Computed values

When one impact of a neutral 25 eV Ar atom on initially bare Si(100), with buckled dimers (p(2×2)), after adding 13.5 F per nm² (incident along the normal, aimed at a point 0.1 Å from the middle of the widest gap between the top atoms, on a line that passes 1.44 Å from F 0.5 Å below the top and 0.89 Å from Si 3.5 Å below the top, slab at 0 K, depths below the host's highest atom, negative above it) is calculated with r2SCAN molecular dynamics (remark: one trajectory, not a mean), the potential energy change ΔV at 38.7 fs along the trajectory is 3.58 eV, the potential energy change ΔV at 46.1 fs along the trajectory is 8.03 eV, the potential energy change ΔV at 55.5 fs along the trajectory is 14.50 eV, the potential energy change ΔV at 181.6 fs along the trajectory is 16.28 eV, the potential energy change ΔV at 358.5 fs along the trajectory is 12.40 eV and the potential energy change ΔV at 469.5 fs along the trajectory is 11.19 eV. We ran r2SCAN molecular dynamics on one impact of a neutral 8 eV He atom on pristine W(100) (perpendicular impact on a slab at 0 K, lateral offsets of 1.41 and 1.74 Å from two uppermost W atoms, depth positive below the highest host atom and negative above) (remark: the total energy wasn't well conserved; one trajectory, not a mean) and found that its potential energy change ΔV at 0.7 fs along the trajectory is 0.05 eV, its potential energy change ΔV at 4 fs along the trajectory is 0.19 eV, its potential energy change ΔV at 7.3 fs along the trajectory is 0.55 eV, its potential energy change ΔV at 10.8 fs along the trajectory is 1.45 eV, its potential energy change ΔV at 14.6 fs along the trajectory is 3.85 eV and its potential energy change ΔV at 19.7 fs along the trajectory is 5.46 eV. When one impact of a neutral 14.3 eV Xe atom on pristine Pt(111) (45° off-normal incidence, aimed along a line 0.70 Å from one top-layer Pt atom and 1.57 Å from another, substrate temperature 0 K, depths relative to the highest substrate atom, negative above it) is calculated with r2SCAN molecular dynamics (remark: one trajectory, not a mean), the potential energy change ΔV at 296.1 fs along the trajectory is 4.50 eV.